First-principles data

compound	space group	system	functional	result
Cu₂Ti	Cmcm	+1.5% uniaxial strain along [001], other dimensions held	SevenNet-0 (machine-learned potential)	E(ε) − E(0) 1.444 meV/atom; uniaxial normal stress (compression negative) 2.260 GPa
Ge₂Si₅C	P3m1	at 12 GPa	PET-MAD-S 1.6 (machine-learned potential)	cell volume per atom 16.4 Å^3/atom
SnZrSe₂Te₂	P2/m	-	rev-vdW-DF2	enthalpy of formation -0.65 eV per atom
Pt₂B	Pnnm	at 4 GPa	DFT (r2SCAN)	DOS within ~0.2 eV of E_F 0.218 states/eV per atom
NiCo₆Fe₂Sc₃	R3̄m	-	PET-OMat-S (machine-learned potential)	cell volume per atom 13.3 Å^3/atom
TiZnAl	P63/mmc	-1% uniaxial strain along [1-100]	DFT (r2SCAN)	cell volume per atom 15.2 Å^3/atom
AlInSrS₄	P4/nbm	on the lattice of SrGaAlS4	hybrid DFT (HSE06)	calculated electronic band gap 3.74 eV
Ga₃BN₂P₂	Pm	-	DFT-PBEsol	crystallographic density D_x 4.572 g/cm³; ⟨d_NN⟩ 1.953 angstrom; lattice parameter a 4.803 angstrom; length of lattice vector b 2.695 angstrom; lattice parameter c 8.712 angstrom; angle β between the conventional lattice vectors a and c 93.39 degrees